## SnHg4Se5 [I-4]
DFT (PBEsol) results
minimum optical phonon frequency ω_min at the Γ point (imaginary modes negative): 17.94 cm^-1

## VW2N3 [Cm]
AM05 results
DOS within ~0.2 eV of E_F: 0.510 states/eV per atom

## GaAl₂N₃ [Immm]
PBEsol on HSE06 bands + SOC results
one-third of the trace of the electron mobility tensor at room temperature: 502.6 cm²/Vs
average in-plane electron mobility at room temperature (strain plane): 431.4 cm²/Vs
μ_n (300 K, normal to strain plane): 644.8 cm²/Vs
hole mobility μ_h at room temperature (averaged over directions): 128.0 cm²/Vs
in-plane averaged hole mobility μ_h (strained plane, T = 300 K): 159.5 cm²/Vs
hole drift mobility perpendicular to the plane of strain (T = 300 K): 65.19 cm²/Vs

## Ge₃InGaTe₆ [R3m]
DFT-LDA results
heat of formation: -0.15 eV/atom

## ordered Hf₀.₂₅Zr₀.₇₅Cl₂ [R3m]
rVV10 results
electron band mass: 0.72 m_0

## MgYPdSi₂ [F222]
vdW-DF3-opt2 results
theoretical VBM–CBM gap: 0.00 eV

## TiSi3C4 [Amm2]
r2SCAN meta-GGA results
remark: doubtful
electron band mass: 0.56 m_0

## Sc₃Y₂N₅ [Immm]
DFT (PBEsol) results
bulk modulus K: 192 GPa